Simulation summary

r²SCAN+D4 run on tetragonal CdSiAs2 [No. 115] finished: density of states within about 0.4 eV of the Fermi level = 0.108 states/eV per atom
HSE run on orthorhombic Sr5Au2Ag [No. 69] finished: density of states within about 0.4 eV of the Fermi level = 0.547 states/eV per atom